- Cu3Sn4GeO8 (space group Pm, monoclinic), at 3 GPa: rev-vdW-DF2 density 6.232 g/cm³, mean distance to the nearest neighbour 2.011 Å
- niobium disulphide (space group R-3m, rhombohedral), +1.2% biaxial strain in the (0001) plane: SCAN+rVV10 density of states within about 0.2 eV of the Fermi level 0.644 states/eV per atom, mean Fermi velocity 4.304 10⁵ m/s
- Lu6Se5 (space group C2/m, monoclinic), -1.6% biaxial strain in the (001) plane: r²SCAN density of states within about 0.4 eV of the Fermi level 0.514 states/eV per atom, energy relative to the unstrained cell 4.511 meV/atom, mean in-plane stress, positive in tension -1.831 GPa
- Co2Ag2Ir3 (space group Cm, monoclinic), +1.6% biaxial strain in the (001) plane: HISS net magnetic moment 0.89 μB/atom
- Cs3RbOI2 (space group Immm): MACE-MPA-0 (machine-learned potential) formation energy -1.44 eV/atom
- CaGeSe2O8 (space group R-3m, rhombohedral): r²SCAN hole mass (harmonic mean over directions) 1.478 m_e
- Cu4UO5 (space group I4/m): PBEsol (remark: doubtful) hole mass (harmonic mean over directions) 2.229 m_e
- Ta3Cr2Mo4 (space group P-3m1, trigonal), +0.75% uniaxial strain along [1-100]: optB88-vdW density of states within about 0.2 eV of the Fermi level 0.619 states/eV per atom
- ordered HfS0.5Te1.5 (space group C2/m, monoclinic), +2% biaxial strain in the (100) plane: r²SCAN+D3(BJ) (remark: doubtful: the gap is so narrow that the bands may be crossed or inverted) calculated band gap 0.10 eV
- Ag2HgGeS2Se2 (space group Fmm2, orthorhombic): HSE06 lattice constant a 8.066 Å, lattice constant b 8.268 Å, lattice constant c 12.01 Å, density 5.897 g/cm³, mean distance to the nearest neighbour 2.400 Å
- Ag2ZnSi2 (space group C2/m, monoclinic): LDA density of states within about 0.2 eV of the Fermi level 0.316 states/eV per atom, shear modulus (Hill average) 29.60 GPa, Young's modulus (Hill average) 81.48 GPa, Poisson's ratio (Hill average) 0.376, longitudinal speed of sound in a polycrystal 4.757 km/s, transverse speed of sound in a polycrystal 2.120 km/s
- C4H3Cl2NS (space group P21/c, monoclinic), at 3 GPa: RS-DDH calculated band gap 5.09 eV
- CuMoSe3Te (space group Pm, monoclinic): SOGGA density of states within about 0.2 eV of the Fermi level 0.615 states/eV per atom
- COSe (space group R3m, rhombohedral), +1.5% biaxial strain in the (10-10) plane: HSE06+D3 volume 26.3 Å³/atom
- Co3AgAl4 (space group P3m1, trigonal), on the lattice of Co3CuAl4: r²SCAN+rVV10 calculated band gap 0.00 eV
- Nb3Ru4In (space group R-3m), +1.5% biaxial strain in the (0001) plane, other dimensions held: rMS-RPBEl density of states within about 0.2 eV of the Fermi level 1.128 states/eV per atom
- In5Br4I (space group C2/m), +1.2% shear strain between [001] and [010]: WC (remark: doubtful) mean electron effective mass 0.23 m_e
- ZrCo2Si2 (space group I4/mmm): r²SCAN density of states within about 0.4 eV of the Fermi level 0.485 states/eV per atom
- LaAgOSe (space group P4/nmm, tetragonal): PBEsol+SOC mean electron effective mass 0.23 m_e
- C16H8Se3 (space group P212121, orthorhombic): HSE06+D3(BJ) mean electron effective mass 2.99 m_e
- FeCu (space group P4/mmm, tetragonal): EAM (force field) volume 12.0 Å³/atom
- KBa2O6I (space group R-3, rhombohedral), +1.6% uniaxial strain along [11-20]: SevenNet-l3i5 (machine-learned potential) (remark: doubtful: the cells may differ in a second way, such as a distortion that only some of them made, so their differences needn't come from the stated change) energy relative to the unstrained cell -0.033 meV/atom, uniaxial stress, positive in tension 0.677 GPa
- Y2Cr2Si3 (space group C2/m, monoclinic): PET-OMat-S (machine-learned potential) bulk modulus 91 GPa
- PbGe7 (space group P-4m2, tetragonal): SCAN volume 24.7 Å³/atom